Computed values

DFT (r2SCAN) run on Cu₂ZnSiSe₂S₂ (space group Fmm2, no. 42) finished: wavenumber of the most intense infrared band = 454 cm-1, integrated molar absorption coefficient of the strongest IR band = 545 km/mol, ΣI_IR = 1946 km/mol, maximum polar-mode LO frequency ωLO = 483 cm-1
DFT (r2SCAN) run on Gd₂GeO₅ (space group C2/c, no. 15) finished: Gd phonon band center = 135 cm-1, Ge phonon band center = 305 cm-1, O phonon band center = 425 cm-1
DFT (r2SCAN) run on wurtzite-stannite Cu₂CdSiS₄ finished: (∂Eg/∂T)_V at 300 K = -0.22 meV/K, constant-volume zero-point band-gap renormalisation = -75 meV, fixed-lattice el-ph ΔEg(300 K) including ZPR = -113 meV
DFT (r2SCAN) run on MgZrO₃ (space group R3̄, no. 148), T/K = 300 finished: median mean free path of heat-carrying phonons = 57 nm, median group velocity vg of the heat carriers = 3.9 km/s, thermal-conductivity-weighted median phonon lifetime = 13 ps
r2SCAN+U run on MnSi(BO₃)₂ (space group R3̄, no. 148) finished: constant-volume specific heat capacity at 298 K = 0.710 kJ/(kg K)
r2SCAN+U run on Mn2FeF6 (space group P42/mnm) finished: Mn phonon band center = 201 cm-1, Fe phonon band center = 213 cm-1, F phonon band center = 265 cm-1
HSE06 + spin-orbit coupling run on Ca₃SnH₂ (space group Cmcm, no. 63), free carriers (electrons) finished: maximum S²σ/τ at 300 K = 3.2 ×10¹⁰ W/(m K² s), maximum S²σ/τ at 600 K = 8.4 ×10¹⁰ W/(m K² s), maximum S²σ/τ at 900 K = 15 ×10¹⁰ W/(m K² s)
DFT (r2SCAN) run on SrCu₂O₃ (space group Cmmm, no. 65) finished: average self-force constant of Sr = 113 N/m, average self-force constant of Cu = 239 N/m, average self-force constant of O = 160 N/m